Computed values

Formula, Space group, Functional, Result
Lu3SnC, Pm-3m, r2SCAN meta-GGA, ρ 10.31 g/cm³; decomposition energy ΔEd (compound minus competing phases) -127 meV/atom; atomisation energy per atom 5.54 eV per atom; N(EF) 0.40 per eV per atom
CdRbSb, "Pnma, no. 62", HSEsol, cell volume per atom 30.6 Å³/atom
PbFCl-type CaHBr, -, HSE06 hybrid DFT, computed energy band gap 5.20 eV
VFeRb2O5, "P21, no. 4", HSE06 hybrid DFT, computed min. direct gap 4.53 eV; ρ 3.32 g/cm³